Calculated properties

Ge4PbS2SnTe4 (space group #8), -1.5% biaxial strain in the (001) plane by HSE06 hybrid DFT -> computed band gap 0.69 eV
WC-type HfS, +2.4% biaxial strain in the (11-20) plane, other dimensions held by LDA (VWN) -> computed band gap 0.00 eV
Ba2O8Sn3 (space group #12), +1.5% biaxial strain in the (001) plane by r²SCAN+D3(BJ)-ATM -> computed smallest direct gap 3.327 eV
CuNiO2 (space group #12) by PBEsol+SOC -> density of states within about 0.4 eV of the Fermi level 0.510 states/eV per atom, largest spin moment on one atom 0.767 μB, largest orbital moment on one atom, in size 0.055 μB